First-principles data

| formula | symmetry | system | method | remark | N(E) within ~0.2 eV of EF [states/eV per atom] |
|---|---|---|---|---|---|
| TiNb | P4/mmm | (110)-oriented surface, 14.5 Å film | SOGGA | - | 1.622 |
| SnSi3C | Imm2 | (010)-oriented surface, 3.8 Å film | r2SCAN+SOC | - | 0.197 |
| Y2ZnIn | P4/mmm | (110) surface, 10.1 Å film | EV93 | - | 0.991 |
| CoRhAs2 | P2_1/m | - | WC | - | 0.639 |
| Nb4MoGe3 | I4/mcm | (101) surface, 9.0 Å film | HSE | - | 0.326 |
| NbNiAs | Pnma | (001) surface, 3.6 Å film | SG4 | - | 1.052 |
| Au3In3Sn2 | - | (110) film, about 10 Å thick ({110} on the underlying tetragonal axes), with Sb for the outermost In | HSE | - | 0.320 |
| BaSr2Ca4 | P3m1 | (11-20) surface, 8.0 Å film | AM05 | doubtful | 0.888 |